{"formula": "single Mn atom adsorbed at the B step edge (triangular microfacet) of Ir(111)", "xc": "RPBE", "remark": "the same calculation in r2SCAN+rVV10 missed its lab check on metal adatoms", "adsorption energy at the base of the step, with respect to an isolated atom (negative means binding) [eV]": -3.934}
{"formula": "loss of CH3 from adsorbed Al(CH3)2Cl, giving Al(CH3)Cl* and CH3*, on Al-terminated Al3Ta(110) already carrying 8.6 CH3O per nm²", "case": "lateral cell area: 1.4 nm²", "xc": "harmonic transition-state theory on r2SCAN+rVV10//rev-vdW-DF2", "remark": "the same calculation in rev-vdW-DF2 missed its lab check on clean surfaces' barriers; the layer has a lower arrangement that the search missed; the surface itself rearranges; the layer rearranges into a higher form than its reference, and a lower one may exist; may be too fast, as any rise to the separated fragments isn't counted", "log10(reaction probability per collision from the gas) at 300 °C, site blocking by the layer ignored": -18.1}
{"formula": "α-cristobalite SiO2(101) with 4.9 single silanols per nm²", "case": "reaction O-Al(iBu)2* + H2O → O-Al(iBu)(OH)* + isobutane (co-reactant's ligand exchange; following O-H* + Al(iBu)3 → O-Al(iBu)2* + isobutane; the grafted Al is bonded to one O and one OH of the surface), 1.63 nm² cell", "xc": "RPBE//r2SCAN+rVV10", "remark": "not checked against measurements; includes a rearrangement of the surface", "ΔE_ads of the pre-reaction complex (negative when bound) [eV]": -0.55}
{"formula": "clean (110) facet of RuAl", "case": "ordered monolayer of the thiol C12H26S (R-SH → RS* + ½ H2, R = dodecyl), packing density 3.99 molecules/nm², 1 per supercell", "xc": "rev-vdW-DF2", "remark": "this kind of calculation missed its lab check; r2SCAN+rVV10's magnetism here may be an artefact; such tilts were far too large", "inclination of the molecular tails to the surface normal [degrees]": 44}
{"formula": "amorphous ternary oxide containing gallium and zinc in a mole ratio of 1 to 5", "case": "O atom (bonded to 4 Zn; 3.20 Å from the defect) at an O vacancy (charge 0; the missing O was bonded to 1 Ga and 3 Zn; nearest metals Zn at 1.6 Å, Ga at 1.6 Å, Zn at 2.4 Å, Zn at 2.4 Å and Ga at 3.2 Å)", "xc": "HSE06 on r2SCAN geometries", "remark": "such values missed their lab check; a learned potential made the glass", "¹⁷O C_Q [MHz]": -2.06}
{"formula": "gaseous Ru(CH3N(CH3)NH)F4", "xc": "PBE0-D3(BJ)//ωB97X-D3(BJ)", "remark": "the quartet is spin-contaminated, so the true gap may be twice this; spin-contaminated; a ground state's spin is unsure", "energy of the quartet relative to the doublet [kJ/mol]": 6.8}
{"formula": "amorphous Al2O3 on amorphous In3GaZn2O8", "case": "O atom (bonded to 1 N at 1.42 Å and 2 In at 2.17 to 2.23 Å; bonded to the added N; 6.9 Å into the amorphous In3GaZn2O8 from the other interface) at an O vacancy with added N (charge +4; spin moment 1 μB; 6.9 Å into the amorphous In3GaZn2O8 from the interface) in a stack", "xc": "HSE06", "remark": "one small model of the interface; includes a wider rearrangement of the stack; an unsure alignment; atoms move off their sites", "O IAO charge (ground state) [e]": -0.49}
{"formula": "amorphous ternary oxide containing indium and zinc in a mole ratio of 1 to 5", "case": "O atom (bonded to 4 Zn; 3.55 Å from the defect) at interstitial H (charge +1; as a hydroxyl; nearest metals Zn at 2.2 Å, Zn at 2.4 Å, Zn at 2.5 Å, Zn at 2.6 Å and Zn at 3.0 Å)", "xc": "LAK on r2SCAN geometries", "remark": "such values missed their lab check; a learned potential made the glass; includes a lasting rearrangement of the glass", "¹⁷O C_Q [MHz]": 1.96}